Crystal	Case	Method	Remark	ΔE relative to on-surface N [eV]
subsurface interstitial N under the Al-terminated Al3Ti(110) surface	the most weakly bound atom of an adsorbed layer of 5.7 N atoms/nm² (4 per cell), with the others left on the surface, most stable site 2.15 to 5 Å deep	rev-vdW-DF2	this method missed its lab check on pure metals	0.37
interstitial nitrogen beneath the stepped Ru(10-15) surface	the most weakly bound atom of an adsorbed layer of 4.9 N atoms/nm² (5 per cell), with the others left on the surface, most stable site up to 2.15 Å deep	r2SCAN+rVV10 on rescaled rev-vdW-DF2 geometries	the same calculation in rev-vdW-DF2 missed its lab check on pure metals	1.29
subsurface interstitial N beneath the ferromagnetic Ni(111) surface	the most weakly bound atom of an adsorbed layer of 4.2 N atoms/nm² (2 per cell), with the others left on the surface, most stable site 2.15 to 4.3 Å deep	rev-vdW-DF2	this method missed its lab check on pure metals	0.76